Computed values

| Compound | Space group | Functional | Remark | Result |
|---|---|---|---|---|
| monoclinic Sr2CuPaO6 | #14 | r2SCAN | the crystal is unstable | energy to give off O2 -1.31 eV per molecule |
| trigonal K3NaFeWO8 | #156 | r2SCAN+U | the crystal is unstable | energy to give off O2 -1.70 eV per molecule |
| Ag2CrO2 | P-3m1 | r2SCAN | the crystal is unstable | energy to give off O2 2.19 eV per molecule |
| tetragonal Sr2FeTiO6 | #123 | r2SCAN+U | the crystal is unstable | energy to give off O2 0.91 eV per molecule |
| rhombohedral Na2NiIrO6 | #146 | r2SCAN+U | the crystal is unstable | energy to give off O2 -1.90 eV per molecule |
| orthorhombic PtSn3O8 | #31 | r2SCAN+rVV10 | the crystal is unstable | energy to give off O2 1.58 eV per molecule |
| rhombohedral NdPa4O10 | #166 | r2SCAN | - | energy to give off O2 11.53 eV per molecule; mass that the first step gives off as O2 7.8 % |
| tetragonal K4IrO5 | #79 | r2SCAN | the crystal is unstable | energy to give off O2 1.77 eV per molecule |